## monoclinic ZrO2 (P21/c), Ge on Zr's site next to a vacancy of O, charge -1, spin 1/2, on the O site with 3 Zr at a mean 2.09 Å, about C1 symmetry, nucleus: Zr with 6 O at 2.03 to 2.19 Å, 3.5 Å from the atom with the most spin
PBEsol on HSE06 geometries results
⁹¹Zr quadrupole coupling constant CQ: -65.0 MHz
atomic spin population (Voronoi partitioning): 0.080 electrons